{"formula": "NiBeMg5S8", "sg": "Immm", "xc": "r²SCAN+rVV10", "theoretical minimum direct band gap [eV]": 0.762}
{"formula": "Hg2ZnS2Se", "sg": "Cmc2_1", "xc": "TPSSh", "theoretical minimum direct band gap [eV]": 0.887}
{"formula": "HgCd4S4Te", "sg": "Cm", "xc": "HSE06", "theoretical minimum direct band gap [eV]": 1.000}
{"formula": "C4Si", "sg": "R3m", "case": "+1.2% uniaxial strain along [0001]", "xc": "HSE06", "theoretical minimum direct band gap [eV]": 4.263}